Computed values

formula  symmetry  system  method  remark  result
gas-phase dissociation ScCp2(SH)⁻ → ScCp2 + SH⁻  -  -  ωB97M-V//ωB97X-D3(BJ)  not checked against measurements  dissociation energy at 0 K 2.12 eV
H at an interstitial site in amorphous In-Mg oxide (In:Mg = 5:1 at. ratio)  -  two H–In bonds (1.95 Å, 2.02 Å), first O neighbour of H at 2.43 Å, defect in the -1 charge state  r²SCAN  a learned potential made the glass; this method's wavenumbers just missed their lab check  highest harmonic wavenumber of H 1270 cm-1; Bader charge of H -0.48 e
Nb$_2$N  P-31m  $\mathrm{O_{i}}$, p(H$_2$O) = p(H$_2$) = 1 bar, assuming no compound formation  RPBE on rescaled r2SCAN geometries  not checked against measurements  log10 of the solubility in O atoms per host atom (100 °C) -7.2; log10 of the solubility in O atoms per host atom (400 °C) -5.2; log10 of the solubility in O atoms per host atom (800 °C) -4.1
reaction TaH2Cp2* → TaH2(Cp)* + (Cp)* on N-terminated ε-TaN(10-11)  -  -  harmonic transition-state theory on RPBE//rev-vdW-DF2  -  log10 of the backward rate constant in s⁻¹ (300 °C, per site at unit coverages) -0.5
the reaction Al(CH3CH(CH2)CH3)2(Cp)* → Al(CH3CH(CH2)CH3)(Cp)* + CH3CH(CH2)CH3* on Al/Cu-terminated θ-CuAl2(101)  -  -  harmonic transition-state theory on rev-vdW-DF2  this method missed its lab check on barriers  log10 of the forward rate constant in s⁻¹ (200 °C) 8.0; log10 of the forward rate constant in s⁻¹ (300 °C) 8.8; log10 of the forward rate constant in s⁻¹ (400 °C) 9.3; log10 of the backward rate constant in s⁻¹ (300 °C, per site at unit coverages) 6.8; log10 of the reaction probability per collision from the gas (300 °C) 0.0
the aqueous cleavage of the Si-Si bond of SiH(SiH3)2-SiH3 (a cluster model of silicon) by HF  -  4 further explicit waters, etchant at 1 mol/L, associative path  DLPNO-CCSD(T)/CBS//B3LYP-D4 plus ωB97M-V/SMD solvation  this method missed its lab check  Gibbs energy barrier at 25 °C (largest rise from the reactants or any minimum reached first) 135.9 kJ/mol; log10 of the Eyring rate per bond in s⁻¹ (25 °C, 1 mol/L of etchant) -11.0
gaseous Pt(CO)3(NMe3)  -  name: tricarbonyl(trimethylamine)platinum  G0W0@ωB97X-D3(BJ)//ωB97X-D3(BJ)  not checked against measurements  binding energy of occupied level 7 (counted from the highest, with levels of like energy grouped) 14.6 eV; binding energy of occupied level 8 (counted from the highest, with levels of like energy grouped) 15.5 eV; binding energy of occupied level 9 (counted from the highest, with levels of like energy grouped) 15.8 eV; binding energy of occupied level 10 (counted from the highest, with levels of like energy grouped) 16.3 eV; binding energy of occupied level 11 (counted from the highest, with levels of like energy grouped) 16.6 eV; binding energy of occupied level 12 (counted from the highest, with levels of like energy grouped) 16.9 eV
substitutional Cl at the O site in amorphous In$_2$O$_3$  -  -  r²SCAN  a learned potential made the glass; not checked against measurements; the sites that gave a value needn't be typical  standard deviation over sites of the reaction energy of filling the O vacancy (from ½Cl2, charge +2 when empty and +1 when filled, Fermi level at the conduction band minimum) 0.23 eV